Simulation summary

Within DFT (PBEsol), Cu3Ba2O5 [No. 65] is found to have a cell volume per atom of 15 Å³ per atom. La3FeBi [R3m] (+2% biaxial strain in the (0001) plane) was studied in r2SCAN meta-GGA, where its lowest optical phonon frequency at Γ (imaginary shown as negative) equals -78.01 cm-1. Within B3PW91, WLiKO4 [No. 82] is found to have a calculated E_g (direct) of 7.094 eV. CoPt2Pd [P4/mmm] was studied in HSE06 hybrid DFT (remark: without LO-TO splitting), where its highest optical phonon frequency at Γ equals 239 cm-1. Within GAM, H4SnNI3 [No. 146] (using the H4SnNBr3 cell parameters) is found to have a calculated E_g of 1.2 eV. GeSi7 [Pmm2] (+2% uniaxial strain along [001]) was studied in HSE06 hybrid DFT, where its calculated E_g equals 1.0 eV. Sc2Ru2Al [Immm] was studied in r2SCAN meta-GGA, where its lowest optical phonon frequency at Γ (imaginary shown as negative) equals 115.2 cm-1. Within DFT-LDA, ZrGeS3Te [No. 156] is found to have an average DOS within approximately ±0.2 eV of the Fermi level of 0.231 states/eV per atom. Within DFT (PBEsol), HgLiRbTe2 [No. 119] is found to have a cell volume per atom of 31 Å³ per atom. Within HISS, Hg2Cd2Mg2TeS5 [No. 5] is found to have a lowest optical phonon frequency at Γ (imaginary shown as negative) of 26.73 cm-1. Within HSE06 hybrid DFT, Rb2PbCd2Se4 [C2/m] (+3% uniaxial strain along [010], other dimensions held) is found to have a calculated E_g (direct) of 2.689 eV. Within r2SCAN meta-GGA, Ta3NbMo2C6 [P3m1] is found to have a calculated E_g of 0.0 eV. Within r2SCAN meta-GGA, SnKBr3 [No. 161] is found to have an ε(0) of 11. Rh3Au [No. 187] was studied in HSE06 hybrid DFT, where its average DOS within approximately ±0.2 eV of the Fermi level equals 1.174 states/eV per atom and its mean Fermi velocity ⟨v_F⟩ equals 3.828 10⁵ m/s. Within r²SCAN+rVV10, PtMo2S6 [No. 12] (using the Sn2PtS6 cell parameters) is found to have a lowest optical phonon frequency at Γ (imaginary shown as negative) of 83.62 cm-1. Within PBEsol+D3(BJ), Rb2SCl6 [No. 225] (+1% [111] uniaxial strain, lateral dimensions fixed) (remark: without LO-TO splitting) is found to have a highest optical phonon frequency at Γ of 360 cm-1. Within OFR2, Sc3SbBi2 [P-3m1] (on the lattice of Y3SbBi2) is found to have a calculated E_g of 0.0 eV. Within DFT (PBEsol), NbWSiGe [No. 25] (remark: without LO-TO splitting) is found to have a highest optical phonon frequency at Γ of 405 cm-1. ZrInF5 [No. 44] was studied in DFT (PBEsol), where its θ_D from the mean sound velocity equals 194.4 K. TiHf2Te6 [No. 164] was studied in vdW-DF2, where its average DOS within approximately ±0.2 eV of the Fermi level equals 0.367 states/eV per atom. Within DFT (PBEsol), MgSiS3 [No. 148] is found to have an ε(0) of 14. TiSi2C3 [No. 186] was studied in DFT (PBEsol), where its θ_D from the mean sound velocity equals 725.9 K. Al3InP2As2 [No. 115] (uniaxial [110] strain of -1%) was studied in DFT (PBEsol), where its lowest optical phonon frequency at Γ (imaginary shown as negative) equals 56.19 cm-1, its direction-averaged lattice contribution to the thermal conductivity at 300 K equals 15.88 W/(m K), its lattice thermal conductivity perpendicular to the c axis at 300 K equals 19.02 W/(m K), its c-axis lattice thermal conductivity at 300 K equals 9.599 W/(m K) and its lattice thermal conductivity (κ_xx + κ_yy + κ_zz)/3 at 300 K with one isotope per element equals 15.89 W/(m K). Within HSE06 hybrid DFT, GdCuMnGe2 [I-4m2] is found to have an aggregate shear-wave velocity V_S of 2.700 km s⁻¹ and a θ_D from the mean sound velocity of 339.1 K. Within MS1, CaCdOSe [P63mc] is found to have a directionally averaged hole effective mass (harmonic mean) of 0.420 m_e. Mo6Ta2TiZr [No. 38] was studied in r2SCAN meta-GGA, where its first-shell Mo bond distance (max.) equals 3.285 angstrom. Within DFT (PBEsol), Cs2CdH4 [I4/mmm] is found to have an elastic tensor component C13 of 7.82 GPa, an elastic tensor component C33 of 26.46 GPa, an elastic tensor component C44 of 5.68 GPa, a ν_VRH of 0.242, a longitudinal sound speed in the polycrystalline material of 2.570 km s⁻¹ and an aggregate shear-wave velocity V_S of 1.498 km s⁻¹. Within vdW-DF-cx, Ca2PdH4 [I4/mmm] is found to have a calculated E_g (direct) of 0.813 eV. Si4GeC3 [P-43m] was studied in r2SCAN meta-GGA (remark: without LO-TO splitting), where its highest optical phonon frequency at Γ equals 665 cm-1. CoMgSb [No. 216] was studied in r2SCAN meta-GGA, where its average DOS within approximately ±0.2 eV of the Fermi level equals 0.878 states/eV per atom and its mean Fermi velocity ⟨v_F⟩ equals 4.573 10⁵ m/s. GaBa2O4 [No. 139] was studied in vdW-DF2, where its average DOS within approximately ±0.2 eV of the Fermi level equals 1.374 states/eV per atom. Within DFT (PBEsol), Cs3Au2I [Immm] is found to have a ΔH_f of -0.6 eV/atom.